First-principles data

Calculations on hydrogen atoms inserted at random interstitial positions in ScAl3 (Pm-3m, #221) (2.9 per 100 lattice sites, begun on the site that a learned potential chose) with DFT-PBEsol (remark: the interstitials may not be on their most stable site) yield a root mean square deviation (RMSD) of atomic positions from the lattice sites of 0.05 Å, a largest principal strain against the perfect crystal at equal volume (in any cell, uncertain by up to 2 points) of 0.2 %, an average number of aluminum atoms coordinating an interstitial of 3 and an average number of scandium atoms coordinating an interstitial of 1. Calculations on boron atoms inserted at random interstitial positions in Mo (Im-3m, #229) (3.0 per 100 lattice sites) with DFT-PBEsol yield a root mean square deviation (RMSD) of atomic positions from the lattice sites of 0.12 Å, a largest principal strain against the perfect crystal at equal volume (in any cell, uncertain by up to 2 points) of 0.5 % and an average number of molybdenum atoms coordinating an interstitial of 6. With DFT-PBEsol, we obtain for oxygen atoms randomly occupying carbon lattice sites in WC (P-6m2, #187) (2.9 per 100 lattice sites, or 6% of the C sites) a root mean square deviation (RMSD) of atomic positions from the lattice sites of 0.01 Å and a largest principal strain against the perfect crystal at equal volume (in any cell, uncertain by up to 2 points) of 0.1 %. Calculations on a random distribution of silicon vacancies in NbSi2 (P6_222, #180) (12.2 per 100 lattice sites, or 18% of the Si sites) with DFT-PBEsol (remark: many defects may have changed form on relaxing; not fully relaxed) yield a root mean square deviation (RMSD) of atomic positions from the lattice sites of 0.32 Å and a largest principal strain against the perfect crystal at equal volume (in any cell, uncertain by up to 2 points) of 2.1 %. With DFT-PBEsol, we obtain for aluminum atoms randomly occupying tantalum lattice sites in TaN (P-6m2, #187) (5.9 per 100 lattice sites, or 12% of the Ta sites) a root mean square deviation (RMSD) of atomic positions from the lattice sites of 0.03 Å and a largest principal strain against the perfect crystal at equal volume (in any cell, uncertain by up to 2 points) of 0.4 %. With DFT-PBEsol, we obtain for randomly placed V atoms on Si sites in VSi2 (P6222) (3.2 per 100 lattice sites, or 5% of the Si sites) a root mean square deviation (RMSD) of atomic positions from the lattice sites of 0.04 Å and a largest principal strain against the perfect crystal at equal volume (in any cell, uncertain by up to 2 points) of 0.5 %. Calculations on nickel atoms randomly occupying silicon lattice sites in NiSi (Pnma, #62) (3.1 per 100 lattice sites, or 6% of the Si sites) with DFT-PBEsol (remark: a cell changed shape, which a film might not allow) yield a root mean square deviation (RMSD) of atomic positions from the lattice sites of 0.13 Å and a largest principal strain against the perfect crystal at equal volume (in any cell, uncertain by up to 2 points) of 6.2 %. With DFT-PBEsol, we obtain for aluminum atoms randomly occupying titanium lattice sites in AlTi3 (P6_3/mmc, #194) (6.2 per 100 lattice sites, or 8% of the Ti sites) a root mean square deviation (RMSD) of atomic positions from the lattice sites of 0.05 Å and a largest principal strain against the perfect crystal at equal volume (in any cell, uncertain by up to 2 points) of 0.7 %.